Ag2HgGeSe4 in I-42m
functional: SevenNet-0 (machine-learned potential)
remark: without LO-TO splitting
highest phonon wavenumber at q = 0 (without LO–TO splitting): 241 cm⁻¹

La2ZnSi in P2_1/m
functional: DFT-PBEsol
remark: without LO-TO splitting
highest phonon wavenumber at q = 0 (without LO–TO splitting): 283 cm⁻¹

TiTaWAl in P4mm
functional: DFT-PBEsol
remark: without LO-TO splitting
highest phonon wavenumber at q = 0 (without LO–TO splitting): 312 cm⁻¹

Ba2AuN in R-3m
functional: MACE-MPA-0+D3(BJ) (machine-learned potential)
remark: without LO-TO splitting
highest phonon wavenumber at q = 0 (without LO–TO splitting): 285 cm⁻¹

Ti2Al3 in P4/m
functional: EAM (force field)
remark: without LO-TO splitting
highest phonon wavenumber at q = 0 (without LO–TO splitting): 405 cm⁻¹

In3Al2NP4 in Cm
functional: MACE-MPA-0+D3(BJ) (machine-learned potential)
remark: without LO-TO splitting
highest phonon wavenumber at q = 0 (without LO–TO splitting): 605 cm⁻¹

YHf2N3 in P-3m1
functional: PET-OMAD-S (machine-learned potential)
remark: without LO-TO splitting
highest phonon wavenumber at q = 0 (without LO–TO splitting): 551 cm⁻¹

MgLa3Zn4 in R-3m
functional: DFT-PBEsol
remark: without LO-TO splitting
highest phonon wavenumber at q = 0 (without LO–TO splitting): 179 cm⁻¹

Ag3Zn4Al4 in P-1
functional: PET-OMAD-S (machine-learned potential)
remark: without LO-TO splitting
highest phonon wavenumber at q = 0 (without LO–TO splitting): 291 cm⁻¹

Au4In2Sb in R-3m
functional: DFT-r2SCAN
remark: doubtful: it relaxed to a cell whose proportions differ from the given one's by over 8%; without LO-TO splitting
highest phonon wavenumber at q = 0 (without LO–TO splitting): 142 cm⁻¹

Sc2Zr3N4 in P-3m1
functional: MACE-MPA-0 (machine-learned potential)
remark: without LO-TO splitting
highest phonon wavenumber at q = 0 (without LO–TO splitting): 541 cm⁻¹

Ge2HfTiO6 in R3m
functional: DFT-PBEsol
remark: without LO-TO splitting
highest phonon wavenumber at q = 0 (without LO–TO splitting): 810 cm⁻¹

Sr2AgBi in Fm-3m
functional: PBEsol+D3(BJ)
remark: without LO-TO splitting
highest phonon wavenumber at q = 0 (without LO–TO splitting): 129 cm⁻¹

lutetium pyrogermanate (Lu2Ge2O7) in C2/m
functional: DFT-PBEsol
remark: without LO-TO splitting
highest phonon wavenumber at q = 0 (without LO–TO splitting): 953 cm⁻¹

CaNi4Sb2 in P4_2/mnm
functional: MACE-MPA-0 (machine-learned potential)
remark: without LO-TO splitting
highest phonon wavenumber at q = 0 (without LO–TO splitting): 224 cm⁻¹

copper molybdate (CuMoO4) in Cmcm
functional: DFT-PBEsol
remark: without LO-TO splitting
highest phonon wavenumber at q = 0 (without LO–TO splitting): 948 cm⁻¹

MnAlSi in I4mm
functional: PET-OMat-S (machine-learned potential)
remark: without LO-TO splitting
highest phonon wavenumber at q = 0 (without LO–TO splitting): 493 cm⁻¹

HfZrSSe3 in Cm
functional: PET-OMat-S+D3(BJ) (machine-learned potential)
remark: without LO-TO splitting
highest phonon wavenumber at q = 0 (without LO–TO splitting): 294 cm⁻¹

Ca5Au4In in P4/mmm
functional: PET-OMAD-S (machine-learned potential)
remark: without LO-TO splitting
highest phonon wavenumber at q = 0 (without LO–TO splitting): 207 cm⁻¹

LaNiAu2 in Cmcm
functional: DFT-PBEsol
remark: without LO-TO splitting
highest phonon wavenumber at q = 0 (without LO–TO splitting): 186 cm⁻¹

Pd2P in Fm-3m
functional: PET-OMat-S (machine-learned potential)
remark: without LO-TO splitting
highest phonon wavenumber at q = 0 (without LO–TO splitting): 257 cm⁻¹

In2Al3P4Sb in Cm
functional: PET-OMat-S (machine-learned potential)
remark: without LO-TO splitting
highest phonon wavenumber at q = 0 (without LO–TO splitting): 415 cm⁻¹

MgZrSn in P4/nmm
functional: MACE-MPA-0 (machine-learned potential)
remark: without LO-TO splitting
highest phonon wavenumber at q = 0 (without LO–TO splitting): 292 cm⁻¹

YMnNiGe2 in I-4m2
functional: SevenNet-0 (machine-learned potential)
remark: without LO-TO splitting
highest phonon wavenumber at q = 0 (without LO–TO splitting): 239 cm⁻¹

Hf3Mn2Fe in P4/mmm
functional: DFT-PBEsol
remark: without LO-TO splitting
highest phonon wavenumber at q = 0 (without LO–TO splitting): 229 cm⁻¹

Hg3S2Te in Cc
functional: PET-OMAD-S (machine-learned potential)
remark: without LO-TO splitting
highest phonon wavenumber at q = 0 (without LO–TO splitting): 265 cm⁻¹

Sr4Mg3Al in P4/mmm
functional: DFT-PBEsol
remark: without LO-TO splitting
highest phonon wavenumber at q = 0 (without LO–TO splitting): 182 cm⁻¹

V2W in P-3m1
functional: DFT-PBEsol
remark: without LO-TO splitting
highest phonon wavenumber at q = 0 (without LO–TO splitting): 254 cm⁻¹

MgRu2Al3 in P4/mmm
functional: SevenNet-l3i5 (machine-learned potential)
remark: without LO-TO splitting
highest phonon wavenumber at q = 0 (without LO–TO splitting): 414 cm⁻¹

Sc3AuGa2 in P4/mmm
functional: PET-OMat-S (machine-learned potential)
remark: without LO-TO splitting
highest phonon wavenumber at q = 0 (without LO–TO splitting): 221 cm⁻¹

SrSc2In3 in P4/mmm
functional: MACE-MPA-0 (machine-learned potential)
remark: without LO-TO splitting
highest phonon wavenumber at q = 0 (without LO–TO splitting): 168 cm⁻¹

Co4Pd3 in Immm
functional: DFT-PBEsol
remark: without LO-TO splitting
highest phonon wavenumber at q = 0 (without LO–TO splitting): 269 cm⁻¹